Calculated properties

LaCu6Ga6 (Immm) by r2SCAN -> interband ε2 (3 eV) 14, interband ε2 (5 eV) 8.4
tetragonal Pd₆PtZn (P4/mmm, tetragonal) by r2SCAN -> interband ε2 (0.5 eV) 111, interband ε2 (0.75 eV) 68, interband ε2 (1 eV) 50, interband ε2 (1.25 eV) 37, interband ε2 (1.5 eV) 30, interband ε2 (2 eV) 18
orthorhombic MoAl₆ (Cmcm, orthorhombic) by r2SCAN -> interband ε2 (0.5 eV) 37, interband ε2 (0.75 eV) 35, interband ε2 (1 eV) 27, interband ε2 (1.25 eV) 20, interband ε2 (1.5 eV) 17, interband ε2 (2 eV) 26
monoclinic Mg₄Pd₃Au₂ (C2/m, monoclinic) by r2SCAN -> interband ε2 (0.5 eV) 79, interband ε2 (0.75 eV) 49, interband ε2 (1 eV) 32, interband ε2 (1.25 eV) 17, interband ε2 (1.5 eV) 11, interband ε2 (2 eV) 8.1
Pd7Zn (I4/mmm) by r2SCAN -> interband ε2 (3 eV) 10, interband ε2 (5 eV) 5.1
tetragonal BaZn₄ (I4/mmm, tetragonal) by r2SCAN -> interband ε2 (3 eV) 7.7, interband ε2 (5 eV) 4.1
monoclinic La₂Mg₃Ni₂In (Cm, monoclinic) by r2SCAN -> interband ε2 (3 eV) 12, interband ε2 (5 eV) 4.9
MoNi2Rh (Pnma) by r2SCAN -> interband ε2 (3 eV) 28, interband ε2 (5 eV) 8.6
monoclinic W₅Mo (C2/m, monoclinic) by r2SCAN -> interband ε2 (3 eV) 21, interband ε2 (5 eV) 22
tetragonal BaPtPb₃ (I4mm, tetragonal) by r2SCAN -> interband ε2 (0.5 eV) 33, interband ε2 (0.75 eV) 22, interband ε2 (1 eV) 28, interband ε2 (1.25 eV) 25, interband ε2 (1.5 eV) 27, interband ε2 (2 eV) 22
tetragonal Sc₄TaRh₅ (P4/mmm, tetragonal) by r2SCAN -> interband ε2 (0.5 eV) 105, interband ε2 (0.75 eV) 52, interband ε2 (1 eV) 34, interband ε2 (1.25 eV) 20, interband ε2 (1.5 eV) 16, interband ε2 (2 eV) 10
monoclinic HfTiSi₂ (P2₁/m, monoclinic) by r2SCAN -> interband ε2 (0.5 eV) 69, interband ε2 (0.75 eV) 47, interband ε2 (1 eV) 40, interband ε2 (1.25 eV) 32, interband ε2 (1.5 eV) 25, interband ε2 (2 eV) 17